triclinic Al₂Ga₂S₂SeTe₃ (space group P1); DFT-r2SCAN; average distance between Te and its 3 nearest neighbours: 2.652 Å
cubic AgCa₂In (space group Fm3̄m); r²SCAN+SOC; formation energy per atom: -0.42 eV/atom
trigonal Br₆LiRb₂Rh (space group P3̄m1), uniaxially strained by +2% along [112̄0]; DFT-r2SCAN; cell length a: 7.380 Å; c-axis length: 6.422 Å; density: 4.114 g/cc; ⟨dNN⟩: 2.746 Å; minimum distance from Rb to its nearest neighbors: 3.602 Å; longest Rb–neighbour distance in the first coordination sphere: 3.767 Å
orthorhombic indium arsenate (InAsO₄) (space group Cmcm); MACE-MPA-0 (machine-learned potential); formation energy per atom: -1.56 eV/atom; vs lab value: InAsO4 (phase not stated): formation enthalpy = -233.8 kcal/mol (298 K)
orthorhombic La₂Nb₃Ru₄Ta (space group C222); PET-OMat-S (machine-learned potential); formation energy per atom: -0.20 eV/atom
orthorhombic NiPt₂Zn (space group Cmmm); DFT (LDA); formation energy per atom: -0.33 eV/atom
monoclinic H₂Rb₂Se (space group C2/c); DFT-PBEsol; CBM effective mass: 0.64 m0
Cs2KRbAu2P2 (space group Pm); DFT-HSE06; cell volume per atom: 33.4 A^3/atom